Simulation summary

With LAK on r²SCAN geometries, we obtain for Zn-doped SiGe (F-43m, 6.25% of Si sites substituted, 1.5×10²¹ cm⁻³) (ordered-alloy model without spin-orbit coupling, periodic arrangement of neutral dopant atoms, undoped bulk r2SCAN cell dimensions) (remark: the same calculation in HSE06 missed its lab check) an optical effective mass (undoped host with as many holes in rigid bands) of 0.405 m_e and a unscreened plasma energy (undoped host with as many holes in rigid bands) of 3.16 eV.

Calculations on Si$_{3}$Ge:Bi (P-4m2, [Bi] = 1.9×10²⁰ cm⁻³, 0.521% of Si sites) (chemically ordered alloy, supercell of neutral dopants, mm2 dopant site with 2 Si and 2 Ge nearest neighbors, lattice constants from undoped r2SCAN, SOC not included) with DFT-r2SCAN (remark: the same calculation in HSE06 missed its lab check; another form is close in energy, and other methods may prefer it; the sampled k-points may miss some valleys) yield an optical effective mass (undoped host with as many electrons in jellium) of 0.451 m_e and a unscreened plasma energy (undoped host with as many electrons in jellium) of 0.759 eV.

Calculations on Mg-substituted AlAs (F-43m, 3.12% Mg occupancy on the Al site, 6.8×10²⁰ cm⁻³) (neutral dopants on a regular lattice, r2SCAN cell of the dopant-free crystal, SOC off) with TASK on r²SCAN geometries (remark: the same calculation in HSE06 missed its lab check) yield an optical effective mass (undoped host with as many holes in rigid bands) of 0.554 m_e and a unscreened plasma energy (undoped host with as many holes in rigid bands) of 1.30 eV.

With LAK on r²SCAN geometries, we obtain for cubic BN (F-43m) with Mg on 6.25% of the B sites (5.3×10²¹ cm⁻³) (periodic array of neutral dopants, at the undoped r2SCAN lattice, no spin-orbit coupling) (remark: the same calculation in HSE06 missed its lab check) an optical effective mass (undoped host with as many holes in rigid bands) of 0.752 m_e and a unscreened plasma energy (undoped host with as many holes in rigid bands) of 3.12 eV.